formula  space group  system  method  theoretical energy gap [eV]  lab value
Hf2Zr3NbN6  P-62m, No. 189  -  TM  0.00  -
Ge3SnSeTe3  P4/mmm, No. 123  -  SCAN  0.00  -
LaZnIn2  P4/mmm, No. 123  -  HISS  0.00  -
SnSi4O9  C2  -  AM05  3.52  -
PbSiO4  P-42_1m, No. 113  keeping the SnSiO4 lattice  GW (G0W0 from HSE06)  2.92  -
ScSbTi4O11  Cm, No. 8  -  LDA  1.65  -
calcium iodide (CaI2)  P-62m, No. 189  -  r²SCANh  3.94  CaI2 (P-3m1): band gap = 6.0 eV
Ba2Ca2BiTe2Br  I4/mmm, No. 139  -  GW (G0W0 from HSE06)  1.58  -
CsAgPbF6  P312  -  r²SCAN+rVV10  1.57  -
CsNaLi2Te2  P4mm, No. 99  -  HSEsol  2.52  -
Ru5Ge  P2/m, No. 10  +2% [010] uniaxial strain  HSE06  0.00  -
HgAlSeI  P3m1, No. 156  keeping the HgAlTeI lattice  HSE06  1.43  -
ordered Ge0.25Si0.75  P-6m2, No. 187  -  optPBE-vdW  0.51  -
CuPt-ordered Ga0.5Al0.5As  -  -  PBEsol  0.81  -
ScNiAl2  Cmcm, No. 63  -  PBEsol  0.00  -
ordered GaAs0.8Sb0.2  I-4m2, No. 119  -  HSE06  0.92  -